- V3Te4 in P63/m: rSCAN electronic DOS in a window of about ±0.4 eV centered on the Fermi energy 0.602 states/eV per atom
- trigonal Ta3Nb3V2N8 in P3m1, trigonal, uniaxially strained by -3% along [11-20], zero transverse strain: PBE electronic DOS in a window of about ±0.4 eV centered on the Fermi energy 0.118 states/eV per atom
- monoclinic HfTaSi2O8 in C2/m, monoclinic, biaxially strained by -1.5% in the (100) plane: PBE+D3(BJ) (remark: doubtful) electronic DOS in a window of about ±0.4 eV centered on the Fermi energy 0.082 states/eV per atom
- orthorhombic Ti3Hf2W3Si8 in Pmm2, orthorhombic: r²SCAN electronic DOS in a window of about ±0.4 eV centered on the Fermi energy 0.461 states/eV per atom
- trigonal Ni6AuCu2Sn3 in P-3m1, trigonal: LAK electronic DOS in a window of about ±0.4 eV centered on the Fermi energy 0.551 states/eV per atom
- hexagonal Sc5PtSb3 in P6_3/mcm, hexagonal: PBE electronic DOS in a window of about ±0.4 eV centered on the Fermi energy 0.926 states/eV per atom
- W3Mo3Co7 in R3m, +2% uniaxial strain along [0001]: PBEsol electronic DOS in a window of about ±0.4 eV centered on the Fermi energy 1.165 states/eV per atom, spin polarisation of the electronic states near the Fermi level -4.93 %, largest on-site spin moment 0.900 μ_B, E_strain 7.262 meV per atom, uniaxial stress (+ tensile, − compressive) 9.295 GPa
- Hf3Nb3Al6C10 in P-3m1: PBE electronic DOS in a window of about ±0.4 eV centered on the Fermi energy 0.196 states/eV per atom
- NbW2MoSi8 in P2/m, +2.25% biaxial strain in the (010) plane, other dimensions held: LDA electronic DOS in a window of about ±0.4 eV centered on the Fermi energy 0.224 states/eV per atom, average in-plane stress (tensile positive) 10.77 GPa
- orthorhombic HfV3Si8 in Amm2, orthorhombic, uniaxial strain ∥ [001]: +1.5%: LDA electronic DOS in a window of about ±0.4 eV centered on the Fermi energy 0.547 states/eV per atom
- monoclinic RuPd2NiSi8 in Cm, monoclinic: PBE electronic DOS in a window of about ±0.4 eV centered on the Fermi energy 0.268 states/eV per atom
- tetragonal MnFe2Ni9 in P4/mmm, tetragonal, biaxially strained by +2.25% in the (001) plane: RPBE electronic DOS in a window of about ±0.4 eV centered on the Fermi energy 0.766 states/eV per atom, spin polarisation of the electronic states near the Fermi level -40.51 %, largest on-site spin moment 3.224 μ_B